Computed values

Crystal, Symmetry, System, Theory, Result
Hf4C3O, "Cmmm, #65", -, vdW-DF, density of states within about 0.2 eV of the Fermi level 0.229 states/eV per atom
MgCdZn3Se5, "Imm2, #44", -, AM05, hole mass (harmonic mean over directions) 0.312 m_e
SrCaCdAsSb, "Cmc21, #36", uniaxially strained by -2% along [100], HSE, calculated band gap 1.11 eV
C54 RuAl2, -, -1% equibiaxial strain in (001), PET-MAD-S 1.6 (machine-learned potential), "energy relative to the unstrained cell 2.902 meV/atom; mean in-plane stress, positive in tension -3.485 GPa"